OH-terminated amorphous Al2O3 (7.2 OH nm⁻²), reaction O-H* + MoO2Cl2 → O-MoO2Cl* + HCl at a full inhibitor layer of benzotriazole (bound by benzotriazole + OH* → C6H4N3* + H2O; 3.6 per nm²), 1.11 nm² cell, gas at 10 Pa; transition-state theory on HSE06-D3(BJ)//r2SCAN+rVV10 (remark: not checked against measurements; one patch of a glass that a learned potential made; the slab has a lower form; with estimated vibrations); log10 of the net rate per site in s⁻¹, ignoring competing reactions (250 °C) -10.9; log10 of the net rate per site in s⁻¹, ignoring competing reactions (400 °C) -8.8; log10 of the net rate per site in s⁻¹, ignoring competing reactions (550 °C) -7.4
clean (0001) surface of ruthenium, reaction [C6H15O3Si]* + Hf(OtBu)4 → OtBu* + [C6H15O3Si]Hf(OtBu)3* (Hf(OtBu)4 = tetrakis(tert-butoxo)hafnium) at a full inhibitor layer of trimethoxy(propyl)silane (bound by Si(nPr)(OMe)3 → SiC6H15O3* + ½ H2; 1.9 per nm²), less one molecule per cell,, 1.57 nm² cell, gas at 10 Pa; transition-state theory on optB88-vdW//r2SCAN+rVV10 (remark: not checked against measurements; an unconfirmed saddle; other bonds change too; with estimated vibrations); log10 of the net rate per site in s⁻¹, ignoring competing reactions (150 °C) -14.5; log10 of the net rate per site in s⁻¹, ignoring competing reactions (250 °C) -12.4; log10 of the net rate per site in s⁻¹, ignoring competing reactions (350 °C) -11.3
amorphous Si3N4 with 4.3 NH2 and 4.3 NH per 100 Å² of surface, reaction N-H* + Hf(NEtMe)4 → N-Hf(NEtMe)3* + HNEtMe (Hf(NEtMe)4 = tetrakis(ethylmethylamido)hafnium) at a full inhibitor layer of butanal (bound by butanal → C4H8O*; 0.9 per nm²), 1.16 nm² cell, gas at 10 Pa; transition-state theory on HSE06-D3(BJ)//r2SCAN+rVV10 (remark: not checked against measurements; crowded by its periodic images; its edge-sharing tetrahedra may be unusually reactive; one patch of a glass that a learned potential made; the slab has a lower form; with estimated vibrations); log10 of the net rate per site in s⁻¹, ignoring competing reactions (150 °C) 3.6; log10 of the net rate per site in s⁻¹, ignoring competing reactions (250 °C) 2.0; log10 of the net rate per site in s⁻¹, ignoring competing reactions (350 °C) 0.8
clean (110) surface of molybdenum, reaction Mo(cht)(CO)3 → Mo(cht)(CO)3* (between the inhibitors; Mo(cht)(CO)3 = tricarbonyl(cycloheptatriene)molybdenum) at a full inhibitor layer of bis(dimethylamino)dimethylsilane (bound by SiMe2(NMe2)2 → SiC6H17N2* + ½ H2; 2.0 per nm²), 1.54 nm² cell, gas at 10 Pa; transition-state theory on optB88-vdW//r2SCAN+rVV10 (remark: not checked against measurements; from a constrained structure, not a true saddle; the inhibitors move aside, over an unknown barrier; the top may be a constrained point on the way into the layer; with estimated vibrations); log10 of the net rate per site in s⁻¹, ignoring competing reactions (150 °C) -5.7; log10 of the net rate per site in s⁻¹, ignoring competing reactions (250 °C) -5.3; log10 of the net rate per site in s⁻¹, ignoring competing reactions (350 °C) -5.0
amorphous SiO2 with 4.1 OH per nm², reaction O-[C5H15N2Si]* + HfCl4 → O-HfCl3* + [C5H15N2Si]Cl at a full inhibitor layer of tris(dimethylamino)(methyl)silane (bound by SiMe(NMe2)3 + H* → SiC5H15N2* + C2H7N; 1.4 per nm²), 1.45 nm² cell, gas at 10 Pa; transition-state theory on r2SCAN+rVV10 (remark: not checked against measurements; an unconfirmed saddle; one patch of a glass that a learned potential made; other bonds change too; the slab has a lower form; with estimated vibrations); log10 of the net rate per site in s⁻¹, ignoring competing reactions (150 °C) -8.6; log10 of the net rate per site in s⁻¹, ignoring competing reactions (250 °C) -7.0; log10 of the net rate per site in s⁻¹, ignoring competing reactions (350 °C) -5.9
W native oxide, modeled as a-WO3 with 4.1 OH/nm², reaction O-H* + Mo(C6H6)2 → O-Mo(C6H6)(C6H6·H)*, 1.46 nm² cell, gas at 10 Pa; transition-state theory on rev-vdW-DF2//r2SCAN+rVV10 (remark: this method missed its lab check on sticking probabilities; a lower path may exist; a spin crossing wasn't calculated; a structure isn't fully relaxed; an electron probably moves on adsorption; may be too low, as electrons probably enter the slab's coarsely sampled conduction band; one patch of a glass that a learned potential made; the adsorbed molecule is an ion; the path was followed in a higher electronic state; the product can fall back, so it assumes a further step that takes 1 s; with estimated vibrations); log10 of the net rate per site in s⁻¹, ignoring competing reactions (150 °C) -4.4; log10 of the net rate per site in s⁻¹, ignoring competing reactions (250 °C) -5.4; log10 of the net rate per site in s⁻¹, ignoring competing reactions (350 °C) -6.6; log10 of the net rate per site in s⁻¹, ignoring competing reactions (450 °C) -7.5
model native oxide of Cu: Cu2O(100), bridging OH coverage 5.6 per nm², reaction [C2H5O]* + Hf(NMe2)4 → NMe2* + [C2H5O]Hf(NMe2)3 (Hf(NMe2)4 = tetrakis(dimethylamido)hafnium) at a full inhibitor layer of ethanol (bound by EtOH + OH* → C2H5O* + H2O; 5.6 per nm²), less one molecule per cell,, 1.43 nm² cell, gas at 10 Pa; transition-state theory on HSE06-D3(BJ)//r2SCAN+rVV10 (remark: not checked against measurements; from a constrained structure, not a true saddle; in the adsorbed product the ligand only bridges to the surface; other bonds change too; with estimated vibrations); log10 of the net rate per site in s⁻¹, ignoring competing reactions (150 °C) -33.2; log10 of the net rate per site in s⁻¹, ignoring competing reactions (250 °C) -28.1; log10 of the net rate per site in s⁻¹, ignoring competing reactions (350 °C) -24.6
clean (111) surface of copper, reaction RuO4 → RuO4* (between the inhibitors) at a full inhibitor layer of butanoic acid (bound by nPrCOOH → C4H7O2* + ½ H2; 6.1 per nm²), 1.48 nm² cell, gas at 10 Pa; transition-state theory on optB88-vdW//r2SCAN+rVV10 (remark: not checked against measurements; from a constrained structure, not a true saddle; the adsorbed precursor is ionized, so this holds only at about one per cell; the inhibitors move aside, over an unknown barrier; the top may be a constrained point on the way into the layer; with estimated vibrations); log10 of the net rate per site in s⁻¹, ignoring competing reactions (150 °C) -13.6; log10 of the net rate per site in s⁻¹, ignoring competing reactions (250 °C) -10.9; log10 of the net rate per site in s⁻¹, ignoring competing reactions (350 °C) -9.0